DFT results

Task: estimate the PBEsol result for LaCuP (P6₃/mmc, No. 194) (on the lattice of LaRhP).
Answer: intrinsic resistivity at 300 K 55.9 μΩ·cm